DFT results

With HSE06, we obtain for extra O atom at an interstitial site near the amorphous HfO2/amorphous In2O3 interface (at a depth of 1.4 Å in amorphous In2O3 from interface 1, bonded to 2 In + 1 O for q = +2 and to 4 In for q = -2) (remark: one site in one model; a metastable level; the glass itself may hold the carrier; includes a wider rearrangement of the stack; the defect moves or rebonds away from this site; not converged with the cell's size; its depth differs with its charge; this method missed its lab check) an Et − Ev (+2/+1), a-In2O3 of 1.68 eV, a separation between the amorphous In2O3 conduction-band edge and the +2/+1 trap level, EC − Et of 0.35 eV, an Et − Ev (+2/+1), a-HfO2 of 1.96 eV and a separation between the amorphous HfO2 conduction-band edge and the +2/+1 trap level, EC − Et of 3.60 eV.